First-principles data

At the vdW-DF2 level, InMe3 on the adsorbate-free Cu(110) surface (coverage 0.93 per nm², reacted: split into InCH3 (on Cu) and 2 × CH3 (on Cu), 2 In-C bonds opened) shows a shortest bond length between an C atom of the adsorbate and an Cu atom of the surface of 2.10 Å.

At the LAK on r2SCAN geometries level, an In atom (bonded to 5 O at 2.07 to 2.50 Å) in amorphous In-Zn oxide (In:Zn = 2:1) (defect-free, quenched sample 7) (remark: such values missed their lab check, which had only other elements; a learned potential made the glass) shows a C_Q(¹¹⁵In) of 195 MHz.

According to G0W0@ωB97X-D3(BJ)//ωB97X-D3(BJ), gaseous FeI(CO)4 (name: tetracarbonyliodoiron) (remark: not checked against measurements) has a binding energy of occupied level 19, counted from the highest, with levels of like energy grouped of 17.5 eV, a binding energy of occupied level 20, counted from the highest, with levels of like energy grouped of 19.6 eV, a binding energy of occupied level 21, counted from the highest, with levels of like energy grouped of 19.9 eV, a binding energy of occupied level 22, counted from the highest, with levels of like energy grouped of 20.5 eV and a binding energy of occupied level 23, counted from the highest, with levels of like energy grouped of 35.7 eV.

At the HSE06+D3(BJ)//r2SCAN+rVV10 level, a 2-atom Sb cluster on hydroxylated α-Al2O3(0001), with 15.3 bridging OH per nm² (lowest form found, unreacted with the surface) (remark: the same calculation in r2SCAN+rVV10 missed its lab check; the flat form isn't level) shows an island binding energy per atom with respect to well-separated adatoms (> 0 if bound) of 1.20 eV, a detachment energy of one atom to an isolated adatom of 2.39 eV and a cohesive energy per atom of the adsorbed cluster, including its bonding to the surface, vs. free atoms (positive = bound) of 1.80 eV.